DFT results

Calculations on atomic F adsorbed on GaN(10-10), with one F on each top Ga and one H on each top N (coverage 1.01 per nm²) with r²SCAN+rVV10 (remark: the program warned about an electronic state; a self-trapped state could be lower; the gap nearly closes, so it's sensitive to the cell and method) yield a shortest bond from adsorbate F to surface Ga of 1.79 Å and a shortest hydrogen bond (N-H···F, from the surface's H to the acceptor) of 1.96 Å.
Calculations on atomic fluorine adsorbed on the GaAs(110) surface with one OH on each topmost Ga atom and one H on each topmost As atom (coverage 0.74 per nm²) with r²SCAN+rVV10 (remark: a self-trapped state could be lower; the gap nearly closes, so it's sensitive to the cell and method; the surface is metastable, as it has a lower form; at best metastable, as a reacted form is lower in r2SCAN+rVV10; a bond of the surface opens) yield a shortest bond from adsorbate F to surface Ga of 1.81 Å and a shortest hydrogen bond (O-H···F, from the surface's H to the acceptor) of 1.86 Å.